First-principles data

amorphous indium gallium oxide (In:Ga = 2:1 in atomic ratio) with interstitial fluorine, fluoride site in the -1 state, F bound to 3 In (2.09, 2.40, 2.41 Å), EF at the CB edge, vs. ½F2; r²SCAN (remark: a learned potential made the glass; not checked against measurements; one site in one model; includes a lasting rearrangement of the glass); E_f (q = -1): -2.91 eV
amorphous Ga2O3 (a-Ga2O3), O atom (bonded to 3 Ga at 1.84 to 1.87 Å), melt-quench model no. 3, without defects; r2SCAN with semicore states (remark: such values missed their lab check; a learned potential made the glass); ¹⁷O quadrupole coupling C_Q (eQV_zz/h): 5.83 MHz
one Ca atom on free-standing nanoporous graphene with a pore made by removing one carbon hexagon, its 6 rim atoms replaced by O; rev-vdW-DF2 on r2SCAN+rVV10 geometries (remark: the same calculation in r2SCAN+rVV10 missed its lab check); adsorption energy at the most stable site, relative to the isolated atom (positive = bound): 1.88 eV; most favourable site energy, adatom on the perfect sheet taken as zero: -0.97 eV
thermal ALD of NiSi2 on Si-terminated NiSi2(111) from Ni(CH2CHCH2)Cp, then SiH4, then H2, doses: 10 Pa for 2 s then 100 Pa for 10 s then 100 Pa for 10 s, with 5 s purges; a mean-field microkinetic model on r2SCAN+rVV10//rev-vdW-DF2 (worse than guessing on published processes) (remark: this model missed its lab check; growth from the precursor alone may be false; the model has no sink for the precursor's carbon, so any that stays limits growth; no sign that the precursor is stable; a dose's limit may be the assumed depth at some temperatures); maximum deposition temperature within the ALD window, scanned from 50 to 400 °C: 400 °C
α-aluminium oxide (R-3c), S substitutional on O (S_O), spin magnetic moments of 0 and 1 μB in charge states +4 and +3, respectively; r²SCAN (remark: it has rearranged away from the named sites; one charge is never the lowest (negative U); an unsure charge correction; the carrier changes its orbital on the way; from an extrapolated curve; such barriers missed their lab check, and real ones can be far lower); height of the crossing point above the initial-state minimum in the configuration coordinate diagram, electron capture at q = +4: 0.72 eV
bare W(110) surface, reaction Hf(NMe2)4 → Hf(NMe2)3* + NMe2* (Hf(NMe2)4 = tetrakis(dimethylamido)hafnium), supercell area of 1.13 nm²; RPBE//r2SCAN+rVV10 (remark: not checked against measurements); reaction energy before product desorption, relative to the separated reactants: -0.40 eV
α-cristobalite SiO2(101) with 4.9 single silanols per nm², C atom (in C9H17N2O3Zr; bonded to 3 H and N; one of 3 alike) of the adsorbed product of the step O-Zr(C5H5)(NMe2)2* + O3 → O-Zr(C5H5)(NMe2)(NMeCH2-OOOH)* (earlier: ZrCp(NMe2)3 binds at O-H and loses NMe2 as HNMe2), coverage 0.61 per nm²; r2SCAN on r2SCAN+rVV10 geometries (remark: the product may have lower forms); initial-state Bader charge of C (no core hole): 0.35 e; q_Bader(C) with the core hole (hole charge included): -0.79 e; change in adsorbate Bader electron population from the ground state to the core-hole state (overestimates electron transfer): 0.11; full span of initial-state C 1s XPS shifts within the set of like atoms (highest − lowest): 0.14 eV
an isolated pair of neutral Sb and Os atoms, lowest electronic state found, relative to the separate atoms; scalar-relativistic r2SCAN (remark: not checked against measurements); E_int at R = 0.9 Å: 479.4 eV; E_int at R = 1 Å: 304.0 eV
an isolated pair of neutral Ne and Nb atoms, lowest electronic state found, relative to the separate atoms; scalar-relativistic CCSD(T) (remark: not checked against measurements); E_int at R = 2.2 Å: 0.346 eV; E_int at R = 2.4 Å: 0.168 eV; E_int at R = 2.6 Å: 0.096 eV
polar o-HfO2 (011) (bulk Pmn2_1, free-standing slab, 5 cation layers), indexed on a 3.4 × 5.1 × 3.8 Å cell, with 1 × (OH⁻ added on the positive face and H⁺ added on the negative face) per 43 Å² cell, faces named by its polarization as cut; one-shot HSE06 on r2SCAN+rVV10 orbitals and geometries (remark: not checked against measurements; the film left that phase as it relaxed, and what it became depends on the search); surface excess energy per unit area relative to the parent crystal and gaseous H2O at 0 K, averaged over both sides: 0.830 J/m^2; E − E_ref (ref.: bulk monoclinic P21/c with isolated H2O at 0 K): 361.1 meV per cation
Gd- and Nb-codoped o-ZrO2 (Pca2₁), Gd at 6.25% and Nb at 6.25% of the cation sublattice, relaxed lattice parameters and positions (zero stress), one Zr28Gd2Nb2O64 SQS, no configurational averaging; HSE06 on r2SCAN+rVV10 geometries (remark: not checked against measurements; 4f levels left out); theoretical band-gap energy (counting any defect levels): 4.68 eV
H2SO4-mediated Ge–O cleavage of Ge(OH)3-OSiH3 in water (cluster model for the oxide of SiGe), associative reaction path, 1 M etchant as a preformed complex, 3 added explicit waters; PBE0-D3(BJ)/SMD//B3LYP-D4 (remark: this method missed its lab check); Gibbs free energy of the third intermediate (adduct) relative to the separated reactants at 25 °C: 33.1 kJ mol⁻¹; TS4 Gibbs energy ΔG referenced to the separate reactants at 25 °C (Ge–O bond rupture): 40.9 kJ mol⁻¹; ΔG of the product complex vs. separated reactants (25 °C): 34.1 kJ mol⁻¹